Simulation summary

Formula; Symmetry; Functional; ρ_calc [g cm⁻³]; E_coh [eV/atom]
LuMn2; Cmcm; DFT (r2SCAN); 8.35; 3.53